{"compound": "Si-rich a-SiN:H with 13 at.% H (Si₅₂N₅₆H₁₆ model)", "system": "reaction Si-N + HBr → Si-Br + H-N of one molecule with one Si-N bond, arithmetic mean across 3 typical bonds", "method": "rev-vdW-DF2 on r2SCAN+rVV10 geometries", "remark": "the same calculation in r2SCAN+rVV10 missed its lab check on reaction energies; the glass is a bond-switching model; many such bonds gave no path; at some sites the attacked bond doesn't fully break", "reaction energy relative to the gas-phase molecule and the pristine glass (negative = exothermic) [eV]": 0.15}
{"compound": "the reaction HCOOH* → HCOO* + H* on Mo(110) precovered with 5.3 I per nm²", "system": "1.12 nm² cell", "method": "r2SCAN+rVV10//rev-vdW-DF2", "remark": "not checked against measurements", "reaction energy relative to isolated adsorbed species, without coadsorbate interactions [eV]": -1.13}
{"compound": "the reaction HCOOH* → HCO* + OH* on Ru(10-15) precovered with 2.4 Me-amd per nm²", "system": "1.69 nm² cell, Me-amd: N,N'-dimethylacetamidinate", "method": "r2SCAN+rVV10//rev-vdW-DF2", "remark": "not checked against measurements; an adsorbed state may be short-lived", "reaction energy relative to isolated adsorbed species, without coadsorbate interactions [eV]": -1.40}
{"compound": "the reaction ZrHCl3* + H* → ZrCl3* + H2* on Al-terminated D023-ZrAl3(110)", "method": "r2SCAN+rVV10//rev-vdW-DF2", "remark": "this method puts whole depositions too far uphill", "reaction energy relative to isolated adsorbed species, without coadsorbate interactions [eV]": 1.20}
{"compound": "(110) surface of ZnF₂", "system": "ligand transfer F* + HCOOH → HCOO* + HF, which hands HCOO to a top Zn atom (originally bonded to 5 F), 1.65 nm² surface cell", "method": "HSE06-D3(BJ)//r2SCAN+rVV10", "remark": "not checked against measurements; the product has a lower form", "energy of reaction between the separated reactants and the separated products [eV]": -0.17, "desorption energy of the product molecule [eV]": 0.57}
{"compound": "pristine In₀.₅Ga₀.₅As(110) surface", "system": "etch step (*As)2(*AsBr)GaBr → the surface without it + GaBr(g) (GaBr leaving; once the site has reacted with 1 Br2), 1.46 nm² surface cell", "method": "RPBE//r2SCAN+rVV10", "remark": "not checked against measurements; the alloy is an ordered stand-in", "ΔE_rxn (to separated products) [eV]": 1.62}
{"compound": "SiI₄* → SiI₃* + I* on Co/Si-terminated CoSi₂(110)", "method": "rev-vdW-DF2", "remark": "not checked against measurements", "reaction energy relative to isolated adsorbed species, without coadsorbate interactions [eV]": -1.50}
{"compound": "bare hexagonal La2O3(0001)", "system": "etch step *LaF + HF(g) → *LaF-F + H (on 1 O) (HF splitting its H-F bond; once the site has reacted with 1 HF), 1.20 nm² cell", "method": "HSE06-D3(BJ)//r2SCAN+rVV10", "remark": "not checked against measurements", "product energy relative to the separated reactants [eV]": -1.66, "ΔE of the same dissociation, separated reactants to lowest-energy product found, bonding not necessarily as in the equation [eV]": -2.05}
{"compound": "reaction AlH(iPr-amd)* → AlH* + iPr-amd* on Al/Cu-terminated η2-CuAl(001) (axes b < c < a)", "system": "iPr-amd: N,N'-diisopropylacetamidinate", "method": "rev-vdW-DF2", "remark": "this method puts whole depositions too far uphill", "reaction energy relative to isolated adsorbed species, without coadsorbate interactions [eV]": 0.08}
{"compound": "the reaction SiN(CH3)2* → N(CH3)2* + Si* on Si/Ti-terminated Ti5Si3(0001)", "method": "r2SCAN+rVV10//rev-vdW-DF2", "remark": "not checked against measurements; run without spin, with rev-vdW-DF2's change with spin added; the program warned about an electronic state", "reaction energy relative to isolated adsorbed species, without coadsorbate interactions [eV]": -0.40}
{"compound": "bond cleavage in adsorbed SiFI₂ yielding SiI₂* + F* on the Mo/Si termination of tetragonal MoSi₂(110)", "method": "rev-vdW-DF2", "remark": "not checked against measurements", "reaction energy relative to isolated adsorbed species, without coadsorbate interactions [eV]": 0.71}
{"compound": "TiSi₂(131) surface step SiClOCH(CH₃)₂(ad) → SiOCH(CH₃)₂(ad) + Cl(ad) (Strukturbericht C54, Si/Ti-terminated, cell edges a < b < c)", "method": "optB88-vdW//rev-vdW-DF2", "remark": "not checked against measurements", "reaction energy relative to isolated adsorbed species, without coadsorbate interactions [eV]": -0.60}
{"compound": "α-cristobalite SiO2(101) with 4.9 single silanols per nm²", "system": "reaction O-H* + Co(iPr-amd)2 → O-Co(iPr-amd)* + HiPr-amd (first ligand exchange; iPr-amd = N,N'-diisopropylacetamidinato), 1.63 nm² cell", "method": "RPBE//r2SCAN+rVV10", "remark": "not checked against measurements", "E(separated products) − E(separated reactants) [eV]": 0.38, "product-complex energy relative to the separated reactants (products adsorbed, not yet desorbed) [eV]": 0.61, "desorption energy E_des (gaseous product) [eV]": -0.23}
{"compound": "CH₃CH₂OH(ads) → CH₃CHOH(ads) + H(ads) on Ir(111) with 1.9 nm⁻² of preadsorbed hexafluoroacetylacetonate", "system": "1.61 nm² cell, hfac: hexafluoroacetylacetonate", "method": "r2SCAN+rVV10//rev-vdW-DF2", "remark": "not checked against measurements", "reaction energy relative to isolated adsorbed species, without coadsorbate interactions [eV]": -0.02}
{"compound": "Ta₃N₅ in non-crystalline form", "system": "reaction Ta-N + H2 → Ta-H + H-N of one molecule with one Ta-N bond, arithmetic mean across 3 typical bonds", "method": "r2SCAN+rVV10", "remark": "this method missed its lab check on reaction energies; a learned potential made the glass; the search is unsure in glasses with a metal; many such bonds gave no path; at some sites the attacked bond doesn't fully break", "reaction energy relative to the gas-phase molecule and the pristine glass (negative = exothermic) [eV]": 0.80}
{"compound": "F/NH-terminated a-Si₃N₄ (4.3 F/nm², 4.3 NH/nm²)", "system": "etch step (*N)2SiF2 + H(g) → (*N)SiF2• + *NH (H• breaking the Si-N back bond, from the N side; once the site has reacted with 1 HF), Si–F = 1.58/1.58 Å and Si–N = 1.72/1.74 Å for one Si of the site before scission of its 1.74 Å bond, 1.16 nm² supercell", "method": "r2SCAN+rVV10", "remark": "not checked against measurements; its edge-sharing tetrahedra may be unusually reactive; one patch of a glass that a learned potential made; one site of one small amorphous model; the surface is metastable, as it has a lower form", "product energy relative to the separated reactants [eV]": -0.40}